PET-OMat-S (machine-learned potential) gives the Ni-Pt-Au-Cu compound Ni3PtAu2Cu9 (space group Cm) a lowest zone-centre optic mode frequency (negative when imaginary) of 54.33 cm⁻¹.
DFT (PBEsol) gives the Al-Mo compound AlMo8 (space group I4/mmm) a lowest zone-centre optic mode frequency (negative when imaginary) of 132.8 cm⁻¹.
HSE06 hybrid DFT gives ordered Mg0.5Cd0.5CoTe2 (space group I-4m2) a net spin moment of 0.25 Bohr magnetons per atom.
rVV10 gives the titanium zirconium molybdenum sulfide Ti2ZrMoS8 (space group P2/m) a crystal density of 3.709 g/cm^3, a mean NN distance of 2.466 Å, an a-axis lattice constant of 6.029 Å, a lattice constant b of 3.465 Å, a lattice parameter c of 11.56 Å and an angle between the a and c axes of the conventional cell of 90.14 deg.